First-principles data

1. amorphous InGaZnO4 generated with a cooling rate of 270 K/ps, O atom (bonded to 2 In and 1 Ga at 1.81 to 2.14 Å), melt-quench model no. 6, without defects: HSE06 on r2SCAN geometries (remark: such values missed their lab check; a learned potential made the glass) C_Q (e²qQ/h) of ¹⁷O 4.99 MHz
2. amorphous In-Ga-Zn oxide (In:Ga:Zn = 1:1:2), O atom (bonded to 1 In and 2 Zn; 3.42 Å from the defect) at interstitial H (charge +1; as a hydroxyl; nearest metals Zn at 2.5 Å, Zn at 2.6 Å, In at 2.7 Å, In at 2.8 Å and Ga at 2.9 Å): LAK on r2SCAN geometries (remark: such values missed their lab check; a learned potential made the glass; includes a lasting rearrangement of the glass) C_Q (e²qQ/h) of ¹⁷O -2.12 MHz